DFT results

- ZrN on 1.9 nm HfO2 and 0.7 nm SiO2, oxygen plane with 3 N, contact plane with 4 Ga: PBEsol rigid separation ideal work of adhesion 5.22 J m⁻²
- Cu Σ5(310) GB + Y: VASP (PBEsol) ideal work of adhesion 3.32 J m⁻², grain-boundary segregation energy E_seg -2.13 eV per solute, E_seg (weakest-bound solute) -2.13 eV, GB expansion δz 1.35 angstrom
- TiN/HfO2 (1.9 nm)/SiO2 (0.7 nm) stack with 3 Zr in the cap plane, 3 N in the O plane and 4 Ga in the contact plane: DFT-PBEsol ideal work of adhesion 5.18 J m⁻²
- WC–HfO2–SiO2 trilayer (HfO2 thickness 2.4 nm, SiO2 thickness 0.7 nm, cap-plane Sc count 1, O-plane N count 3): PBEsol rigid separation ideal work of adhesion 7.66 J m⁻²
- Be-doped Ru (10-12) twin boundary: DFT-PBE ideal work of adhesion 5.33 J m⁻², solute embrittlement potency (EP) 0.193 eV per solute, E_seg (weakest-bound solute) -1.10 eV, GB expansion δz 0.314 angstrom
- Cu Σ5(100) twist GB + Ag + Zr: VASP (PBEsol) ideal work of adhesion 2.86 J m⁻², grain-boundary segregation energy E_seg -0.696 eV per solute, solute embrittlement potency (EP) -0.250 eV per solute
- Ru-doped Ti Σ7(21-30) GB: our DFT code (PBE) ideal work of adhesion 3.54 J m⁻², grain-boundary segregation energy E_seg -1.07 eV per solute, E_seg (weakest-bound solute) -1.07 eV, GB expansion δz 0.411 angstrom
- NiSi2–Si junction (A orientation, doping density 2.5 × 10²⁰ cm⁻³, B fraction 1/3 in plane 1): DFT-PBEsol ideal work of adhesion 2.62 J m⁻², depth of the Fermi level in the slab's own bands 0.061 eV